Ru(0001), with a full layer of H in fcc hollows, surface Ru atom (bonded to 2 H and 9 Ru, and to F of the adsorbate; level with the adsorbate-free surface's top heavy atom; one of 3 alike) beside reacted F2 (split into HF (with H from the slab, with no bond to the surface) and F (on Ru)), coverage 0.99 per nm² / RPBE ΔSCF on r²SCAN+rVV10 geometries (remark: its lab check passed, but had no case like this; other products may be lower) / Fermi-referenced Ru 3d5/2 XPS binding energy calibrated to a single measured peak 279.88 eV / ΔBE(Ru 3d5/2) vs. the substrate peak -0.12 eV